Calculated properties

An O atom (bonded to 1 In, 1 Ga and 2 Zn; 3.97 Å from the defect) at an O vacancy holding one H (charge -1; as H on metal; the missing O was bonded to 2 Ga and 1 Zn; nearest metals Zn at 1.6 Å, Ga at 1.8 Å, Ga at 1.9 Å, Zn at 3.2 Å and In at 3.3 Å) in am-InGaZnO4 was studied in LAK on r2SCAN geometries (remark: such values missed their lab check; a learned potential made the glass; it may ionize in a larger cell; metals trap two of the electrons, and in HSE06 such forms are almost never as stable as charge +1), where its ¹⁷O quadrupolar coupling constant C_Q equals 2.67 MHz.